| compound | symmetry | case | functional | nearest-neighbour Cd–P distance, charge state 0 [angstrom] | off-centre displacement of the Cd atom at charge 0 [angstrom] | nearest-neighbour Cd–P distance, charge state -1 [angstrom] | off-centre displacement of the Cd atom at charge -1 [angstrom] |
|---|---|---|---|---|---|---|---|
| GaAl3P4 | P-43m | Cd on Al's site, an ordered alloy | r2SCAN | 2.52 | 0.02 | 2.52 | 0.01 |